First-principles data

[rev-vdW-DF2] TaSe2 (P-6m2), sheet, 3 layers: density of states within about 0.2 eV of the Fermi level = 0.810 states/eV per atom
[HSE06] Pd9ZnBi2 (P4/mmm): energy of formation = -0.47 eV per atom
[LDA] ordered W₀.₅Mo₀.₅SeTe (No. 25), Se_Te× defect (next to 3 W), 24-atom host supercell, chemical potentials taken from the elemental phases (remark: doubtful: it includes the strain energy of another functional's geometry): defect formation energy = -0.58 eV
[PBEsol] P-Ti₃AlC, Ga_Al defect, 1 out of 8: density of states within about 0.4 eV of the Fermi level = 0.654 states/eV per atom
[r²SCAN+D3(BJ)+SOC] AgCuHgSnS4 (I-4), Bi substituting for Sn, 1 in 4 (remark: doubtful: it includes the strain energy of another functional's geometry): substitution energy = 1.60 eV
[r²SCAN+D3(BJ)] N₂SI₂ (No. 14), 2D sheet, 1L nanosheet: mean distance to the nearest neighbour = 1.753 Å, height between the outermost atoms = 0.026 Å, lattice constant a = 12.68 Å, lattice constant b = 12.68 Å
[HSE06] Ba₂As (100) (No. 139), film thickness 4.9 Å (remark: doubtful: it includes the strain energy of another functional's geometry): surface energy = 0.16 J/m²
[HSE12+SOC] ScNiAl₄ (No. 11), Ga_Al defect (4-fold site), 1 out of 16: density of states within about 0.4 eV of the Fermi level = 0.229 states/eV per atom
[r²SCAN] Mg₃Cd₃S₄Te₂ (No. 8), v_Te× defect (next to 3 Cd and 1 Mg), 36-atom host supercell, chemical potentials taken from the elemental phases: defect formation energy = 1.91 eV
[r²SCAN+D3(BJ)-ATM] ordered Sc₀.₅In₀.₅N (No. 15): theoretical widest gap near the Fermi level = 2.138 eV, theoretical gap between filled and empty levels = 2.138 eV
[PBEsol] Ga₂Al₃N₄P (No. 160), As_N defect (site 3 of 4), 1 out of 12 (remark: doubtful: it relaxed to a cell whose proportions differ from the given one's by over 8%): substitution energy = 2.35 eV
[PBEsol] MnPd₂In (No. 225): density of states within about 0.2 eV of the Fermi level = 0.474 states/eV per atom, mean Fermi velocity = 6.964 10⁵ m/s, spin polarisation near the Fermi level = -22.04 %, largest spin moment on one atom = 3.955 μB [experimental value: ordered moment 4.3 μB (cubic, for Mn, 4.2 K)]
[r²SCAN+D3(BJ)-ATM+SOC] SrB2C2 (P4/mbm), (100) surface, 8.1 Å film: electron affinity = 3.19 eV
[HSEsol] YZnSn₂ (100) (No. 129), film thickness 6.5 Å (remark: doubtful: it includes the strain energy of another functional's geometry): surface energy = 1.12 J/m²
[SCAN] WMoS2Te2 (P21/m), Sb substituting for Mo, 1 in 4 (remark: doubtful: it includes the strain energy of another functional's geometry): substitution energy = 3.90 eV
[HSE06] HfCo₂Ga (No. 225), Co_Hf× defect, 32-atom host supercell, chemical potentials taken from the elemental phases (remark: doubtful: it includes the strain energy of another functional's geometry): defect formation energy = 0.37 eV
[r²SCAN] Sr₄MoAlO₈ (No. 65), v_O× defect (next to 1 Mo), 28 atoms/cell (remark: doubtful: differences from other cells or methods may come from unequal k-meshes, smearings or other settings): largest spin moment on one atom = 1.197 μB
[MACE-MPA-0 (machine-learned potential)] Nb₄VW₃ (No. 65): volume = 16.8 Å³ per atom
[RS-DDH] NaInTiF₆ (No. 149): theoretical widest gap near the Fermi level = 5.229 eV, theoretical gap between filled and empty levels = 5.229 eV
[WC] LuVO₃ perovskite (001), film thickness 5.1 Å: density of states within about 0.2 eV of the Fermi level = 0.597 states/eV per atom, spin polarisation near the Fermi level = 100 %, largest spin moment on one atom = 1.805 μB
[HSE06] Sc₅Ru₄Ga (No. 123): density of states within about 0.2 eV of the Fermi level = 0.450 states/eV per atom
[LDA+U] uranyl metaborate, Be_B defect in a sheet, 1 out of 6: net spin moment of the cell = 1 μB, largest spin moment on one atom = 0.236 μB
[HSE06] IrCo₂Ni, (11-20) slab, thickness ≈ 8 Å, Ru substituted for the outermost Co: net moment = 1.42 μB per atom
[PET-OMAD-S (machine-learned potential)] AgCuZnGeTe₄ (No. 82): energy of formation = -0.11 eV per atom